K1 Li1 Nb2 O6 (R3) / DFT (r2SCAN) / mean atomic volume 12.5 Å³/atom
Cs2HgS2 (C2/m) / hybrid DFT (HSE06) / calculated Eg 3.15 eV